At the LAK level, F on N's site in a stack of monoclinic HfO2(010) between TiN(001) electrodes with 3.7 more O per nm² (in the electrode's outer plane at interface 1, at a site bonded to 5 Ti, 9.4×10¹³ per cm²) (remark: one site in one model; not checked against measurements) shows an E^f at EF of the metal electrode, vs. F2 and N2 molecules of -2.05 eV.

According to HSE, the O site occupied by H in a stack of amorphous Al2O3 between two Mo(110) contacts with an extra 6.2 O per nm² (interface #1, 1.0 Å from the electrode's outermost atomic layer, first shell of 1 Al and 3 Mo, 8.9×10¹³/cm²) (remark: one site in one model; not checked against measurements) has an E^f at EF of the metal electrode, vs. H2 and O2 molecules of 3.08 eV.